Simulation summary

| compound | space group | functional | remark | enthalpy of mixing ΔH$_{mix}$ from the R3m end members K$_2$SBr$_3$I$_3$ and Cs$_2$SBr$_3$I$_3$ [meV per atom] |
|---|---|---|---|---|
| CsKSBr$_3$I$_3$ | R3m | r2SCAN meta-GGA | doubtful: it includes the strain energy of another functional's geometry | 2.498 |